Computed values

formula; system; method; remark; result
Si0.5Ge0.5(100)-(2×1), with one H on each dimer atom; "etch step (*Si)Ge(OH)3 + H2O(g) + H2O(g) → *SiH + Ge(OH)4(g) + H2O(g) (H2O breaking the last Ge-Si back bond, with a second H2O as the proton's relay; once the site has reacted with 2 H2O), at the Ge that starts bonded to O at 1.78, O at 1.79, O at 1.80 and Si at 2.39 Å, whose 2.39 Å bond breaks, 1.22 nm² cell"; rev-vdW-DF2//r2SCAN+rVV10; "not checked against measurements; may include the relief of strain in an etched pit; one random arrangement of the alloy"; "reaction energy (from the separated reactants to the separated products) 0.23 eV; reaction energy (from the separated reactants to the adsorbed products, before desorption) -0.64 eV; desorption energy of both gaseous products 0.87 eV"
ligand-loss step Al(N(CH3)2)3Cl(ad) → Al(N(CH3)2)2Cl(ad) + N(CH3)2(ad) on the Al/Ru-terminated RuAl(110) slab; -; r2SCAN+rVV10//rev-vdW-DF2; "this method puts whole depositions too far uphill; the slab's lower magnetic state isn't used"; reaction energy (each species adsorbed separately) -0.47 eV